First-principles data

* amorphous ternary oxide containing indium and gallium in a mole ratio of 1 to 1, O atom (bonded to 1 In and 2 Ga; 2.72 Å from the defect) at an O vacancy with one H 2.5 Å away (charge -1; as H on metal; the missing O was bonded to 3 In; the metals nearest to the vacant site are In at 1.6 Å, In at 1.9 Å, In at 2.2 Å, Ga at 3.2 Å and In at 3.5 Å): r2SCAN (remark: such values missed their lab check; a learned potential made the glass; metals trap two of the electrons, and in HSE06 such forms are almost never as stable as charge +1) C_Q (e²qQ/h) of ¹⁷O 6.51 MHz, electric-field-gradient (EFG) asymmetry η 0.34
* dimolybdenum carbide (space group No. 60), ζ-Fe2N-type structure, axes a < c < b, in shear on (010) along [001], other stresses relaxed: r2SCAN ΔV/V_0 at shear strain γ = 1.4% 0.0 %, ΔV/V_0 at shear strain γ = 3.5% 0.1 %, ΔV/V_0 at shear strain γ = 7% 0.2 %, ΔV/V_0 at shear strain γ = 10.5% 0.5 %, ΔV/V_0 at shear strain γ = 14% 0.9 %, ΔV/V_0 at shear strain γ = 17.5% 1.2 %
* cobalt (space group No. 225), interstitial C paired with Ti substituting for Co, 108-site supercell: PBEsol on rescaled r2SCAN geometries (remark: not checked against measurements) binding energy of the lowest-energy configuration found (positive = attractive) 0.121 eV
* aluminum nitride, Al-site Ti paired with Al-site Y, charge -1, spin 1, about Cs symmetry, nucleus: Al with 4 N at 1.84 to 1.90 Å, 3.15 Å from the atom with the most spin, mean of 2 alike: HSE06 (remark: the isotropic part lacks core polarization) isotropic ²⁷Al HFCC 5.92 MHz, axial part b of the aluminum-27 hyperfine interaction (A∥ = A_iso + 2b) 0.61 MHz
* heavily Zn-doped 4H-SiC (P6_3mc) with 2.78% substitution on the C sublattice (1.3×10²¹ cm⁻³), periodic array of neutral dopants, site beside 4 Si (hexagonal), at the undoped r2SCAN lattice, site symmetry 3m, no spin-orbit coupling: LAK on r2SCAN geometries (remark: not checked against measurements; another form is close in energy, and other methods may prefer it) calculated mean energy of the lowest minority-spin Zn p level in the gap (above the valence band edge) 1.50 eV, calculated bottom of the lowest minority-spin Zn p level in the gap (above the valence band edge) 1.38 eV, calculated top of the lowest minority-spin Zn p level in the gap (above the valence band edge) 1.54 eV, filling of the lowest minority-spin Zn p level in the gap 100 %, share on Zn of the lowest minority-spin Zn p level in the gap 29 %
* hafnium oxide (space group No. 29), Hf-site C: r2SCAN (remark: this charge state isn't settled) Q_Bader(C), q = +4 2.34 e
* unmodified α-Al2O3(0001) surface, reaction Al* + 3 HCl(g) + THF(g) → Al vacancy holding 3 H + AlCl3(THF)(g) at a top Al atom (originally bonded to 3 O), 1.37 nm² cell: HSE06-D3(BJ)//r2SCAN+rVV10 (remark: not checked against measurements) total reaction energy per atom removed -2.79 eV
* Ru (space group P63/mmc), randomly placed Ti atoms on Ru sites, 3.1 per 100 lattice sites: r2SCAN on PBEsol geometries Fermi-level DOS per atom 0.76 states/(eV atom)